ZnCdAl2Ga2O8 in C2/m by HSE → average bond length from Ga to its 4 closest atoms 1.996 Å, average bond length from Al to its 4 closest atoms 1.815 Å
In5GaAlAsSb6 in Cm by r²SCAN → average bond length from Ga to its 4 closest atoms 2.670 Å, average bond length from In to its 4 closest atoms 2.806 Å